DFT results

## interstitial H in amorphous In-Ga-Zn-O with an In:Ga:Zn atomic ratio of 1:1:2
HSE06 (relaxed in HSE06) results
remark: a learned potential made the glass; not checked against measurements; the RPA puts such levels lower in energy
site-to-site spread (1σ) in the (+1/-1) defect level with only the hydride included in charge state -1: 0.19 eV

## substitutional hydrogen on an oxygen site (H_O) in amorphous Ga₂O₃
DD-PBE0 results
remark: a learned potential made the glass; not checked against measurements
standard deviation of the ε(+1/-1) transition level across defect sites: 0.31 eV
standard deviation of the (+1/-1) charge transition level over sites, after any downhill hop in each charge state: 0.26 eV

## V_O+2H complex in a-InGaZnO (In:Ga:Zn = 2:1:3)
HISS results
remark: a learned potential made the glass; not checked against measurements
standard deviation of the ε(+2/0) transition level across defect sites: 0.20 eV
standard deviation of the (+2/0) charge transition level over sites, after any downhill hop in each charge state: 0.20 eV

## O vacancy filled by one H in amorphous In-Ga-Zn oxide, In:Ga:Zn atomic ratio 1:1:4
HSE06 (relaxed in HSE06) results
remark: a learned potential made the glass; not checked against measurements; the RPA puts such levels lower in energy; some of its traps are shallow in r2SCAN, and may ionise in a larger cell
standard deviation of the ε(+1/-1) transition level across defect sites: 0.20 eV
standard deviation of the (+1/-1) charge transition level over sites, after any downhill hop in each charge state: 0.18 eV

## vacant O site in amorphous In–Ga–Zn oxide (In:Ga:Zn = 3:1:1)
DD-PBE0 results
remark: a learned potential made the glass; not checked against measurements; leaves out sites that trap nothing; some of its traps are shallow in r2SCAN, and may ionise in a larger cell
standard deviation of the ε(+2/0) transition level across defect sites: 0.34 eV
standard deviation of the (+2/0) charge transition level over sites, after any downhill hop in each charge state: 0.30 eV
σ[ε(+2/0)] over sites, both charges kept on one site: 0.34 eV

## N_O defect in a-In-Zn-O (In/Zn = 1/1)
HISS results
remark: a learned potential made the glass; not checked against measurements, and a related check on crystals missed
standard deviation of the ε(+1/-1) transition level across defect sites: 0.31 eV
standard deviation over sites of the (+1/-1) transition level above the valence band maximum: 0.35 eV

## nitrogen incorporated in place of oxygen in an amorphous oxide of In, Ga and Zn in the atomic ratio 10:1:1
HSE06 results
remark: a learned potential made the glass; not checked against measurements, and a related check on crystals missed; a single hole may be bound too weakly
standard deviation of the ε(+1/0) transition level across defect sites: 0.31 eV
standard deviation of the ε(0/-1) transition level across defect sites: 0.46 eV
standard deviation over sites of the (+1/0) transition level above the valence band maximum: 0.28 eV
standard deviation over sites of the (0/-1) transition level above the valence band maximum: 0.49 eV

## F_O defect in a-In-Ga-O (In/Ga = 2/1)
r2SCAN results
remark: a learned potential made the glass; not checked against measurements; some of its traps are shallow in r2SCAN, and may ionise in a larger cell
standard deviation of the ε(+1/-1) transition level across defect sites: 0.34 eV

## N_O defect in a-In-Ga-O (In/Ga = 3/1)
DD-PBE0 results
remark: a learned potential made the glass; not checked against measurements, and a related check on crystals missed; a single hole may be bound too weakly
standard deviation of the ε(+1/0) transition level across defect sites: 0.31 eV
standard deviation of the ε(0/-1) transition level across defect sites: 0.40 eV
standard deviation over sites of the (+1/0) transition level above the valence band maximum: 0.32 eV
standard deviation over sites of the (0/-1) transition level above the valence band maximum: 0.42 eV

## substitutional Cl at the O site in low-density amorphous InGaZnO₄ (ρ = 4.75 g/cm³)
DD-PBE0 results
remark: a learned potential made the glass; not checked against measurements; some of its traps are shallow in r2SCAN, and may ionise in a larger cell
standard deviation of the ε(+1/-1) transition level across defect sites: 0.19 eV

## Cl_O defect in a-In-Zn-O (In/Zn = 2/1)
HSE06 (relaxed in HSE06) results
remark: a learned potential made the glass; not checked against measurements; some sites trap no further electrons; some of its traps are shallow in r2SCAN, and may ionise in a larger cell
standard deviation of the ε(+1/-1) transition level across defect sites: 0.43 eV

## N_O defect in a-In-Zn-O (In/Zn = 1/2)
r2SCAN results
remark: a learned potential made the glass; not checked against measurements, and a related check on crystals missed; a single hole may be bound too weakly
standard deviation of the ε(+1/0) transition level across defect sites: 0.29 eV
standard deviation of the ε(0/-1) transition level across defect sites: 0.26 eV
standard deviation over sites of the (+1/0) transition level above the valence band maximum: 0.32 eV
standard deviation over sites of the (0/-1) transition level above the valence band maximum: 0.29 eV

## interstitial H in amorphous In-Ga-Zn oxide (In:Ga:Zn = 5:1:6)
HSE06 (relaxed in HSE06) results
remark: a learned potential made the glass; not checked against measurements; the RPA puts such levels lower in energy; some of its traps are shallow in r2SCAN, and may ionise in a larger cell
standard deviation of the ε(+1/-1) transition level across defect sites: 0.21 eV
standard deviation of the (+1/-1) charge transition level over sites, after any downhill hop in each charge state: 0.19 eV

## Cl_O defect in a-In-Ga-O (In/Ga = 1/2)
r2SCAN results
remark: a learned potential made the glass; not checked against measurements; some of its traps are shallow in r2SCAN, and may ionise in a larger cell
standard deviation of the ε(+1/-1) transition level across defect sites: 0.23 eV

## nitrogen incorporated in place of oxygen in an amorphous oxide of In, Ga and Zn in the atomic ratio 3:2:1
DD-PBE0 results
remark: a learned potential made the glass; not checked against measurements, and a related check on crystals missed; a single hole may be bound too weakly
standard deviation of the ε(+1/0) transition level across defect sites: 0.36 eV
standard deviation of the ε(0/-1) transition level across defect sites: 0.32 eV
standard deviation over sites of the (+1/0) transition level above the valence band maximum: 0.35 eV
standard deviation over sites of the (0/-1) transition level above the valence band maximum: 0.34 eV

## V_O+2H complex in a-InZnO (In:Zn = 5:1)
DD-PBE0 results
remark: a learned potential made the glass; not checked against measurements
standard deviation of the ε(+2/0) transition level across defect sites: 0.18 eV
standard deviation of the (+2/0) charge transition level over sites, after any downhill hop in each charge state: 0.18 eV